When the reaction N-H* + SiMe3(NMe2) → N-SiMe3* + HNMe2 (SiMe3(NMe2) = (dimethylamino)trimethylsilane) on a-Si3N4 surface at coverages of 4.3 nm⁻² for F and 4.3 nm⁻² for NH (1.16 nm² slab cell, gas phase at 10 Pa) is calculated with transition-state theory on ωB97M-V//r2SCAN+rVV10 (remark: r2SCAN+rVV10 missed its lab check on sticking probabilities; its edge-sharing tetrahedra may be unusually reactive; one patch of a glass that a learned potential made; the slab has a lower form), the Arrhenius activation energy at 250 °C, relative to the adsorbed state is 1.18 eV, the log10 of the forward rate constant from the adsorbed state (s⁻¹) at 250 °C is 0.3, the decadic logarithm of the reverse reaction rate constant, k in s⁻¹, at 250 °C is -2.9 and the log10 of the reactive sticking coefficient at 250 °C is -10.9.
We ran r2SCAN+rVV10//rev-vdW-DF2 on the elementary step SiH4* → SiH3* + H* at the Ni/Si-terminated (111) surface of NiSi (remark: not checked against measurements) and found that its surface reaction energy ΔE, each adsorbate in its own cell is -1.43 eV.
When an H atom (neighbours Ga at 1.63 Å (which has 3 O), Zn at 1.97 Å (3 O); nearest O at 2.72 and 2.87 Å) at an O vacancy holding one H (charge +1; as H on metal; the missing O was bonded to 1 Ga and 3 Zn; nearest metals Ga at 1.8 Å, Zn at 1.9 Å, Zn at 2.9 Å, Zn at 3.1 Å and Ga at 3.3 Å) in amorphous InGaZnO4 (cooled at 3 K/ps) is calculated with HSE06 on r2SCAN geometries (remark: such values missed their lab check, which had only other elements; a learned potential made the glass; includes a lasting rearrangement of the glass), the ²H NMR quadrupolar coupling parameter C_Q is 0.065 MHz and the asymmetry parameter η of the electric field gradient tensor is 0.20.
When an O atom (bonded to 2 Ga at 1.87 to 1.94 Å and 2 Zn at 2.09 to 2.21 Å; 5.1 Å into the amorphous InGaZn4O7 from the interface) in a stack of a-HfO2/a-InGaZn4O7 stack is calculated with PBEsol ΔSCF on HSE06 geometries (remark: atoms' shifts narrowly missed their lab check; one small model of the interface), the O 1s BE shift (reference: mean peak position inside the amorphous InGaZn4O7 film) is 1.05 eV, the O 1s binding energy shift without final-state screening, measured from the average line inside the amorphous InGaZn4O7 is 0.88 eV and the final-state part of the O 1s CLS (vs. a-InGaZn4O7 interior mean) is 0.17 eV.
When a Ge(Si)-H(i) pair in α-quartz silicon dioxide (q = 0, S = 1/2, approximately C1 symmetry) is calculated with r2SCAN on HSE06 geometries (remark: this charge is never the stable one), the total spin population on the Ge atoms is 0.53 electrons, the total spin population on the H atoms is 0.00 electrons, the total spin population on the O atoms is 0.46 electrons and the total spin population on the Si atoms is 0.01 electrons.
We ran LC-ωPBE-D3(BJ)/SMD//B3LYP-D4 on the reaction of H2PO4⁻(aq) with the low-k SiOCH model cluster Si(CH3)(OH)2-OSiH3 that cleaves the Si–O bond (plus 3 explicit H2O, etchant conc. 1 M, proceeding associatively) (remark: this method missed its lab check) and found that its ΔG‡ at 25 °C (maximum rise in G from the reactants or any prior minimum) is 68.5 kJ mol⁻¹ and its log10 of the pseudo-first-order Eyring rate constant per bond in s⁻¹ at 25 °C and 1 mol/L etchant is 0.8.
We ran r2SCAN+rVV10 on CO2 adsorbed on fluorinated β-Ga2O3(010), with 2.9 terminal F and 8.7 bridging F per nm² (coverage 0.73 per nm², intact) (remark: the surface is metastable, as it has a lower form) and found that its q_ads (Bader, net) is 0.05 e and its shift in the local vacuum level above the surface upon adsorption is -0.35 eV.
When an O vacancy with added F near the interface of amorphous HfO2 on amorphous InGaZnO4 (5.7 Å into the amorphous HfO2 from interface 1) is calculated with DFT-HSE06 (remark: one site in one model; a lower structure may be missing; not checked against measurements), the detachment energy of fluorine as a free atom when the Fermi level lies at the valence band edge of amorphous InGaZnO4 is 2.07 eV, the E_bind of F (isolated-atom reference, positive = stable against loss of the atom), EF at mid-gap of amorphous InGaZnO4 is 3.38 eV and the binding energy of F relative to a free F atom (positive if bound), Fermi level at the CBM of amorphous InGaZnO4 is 4.69 eV.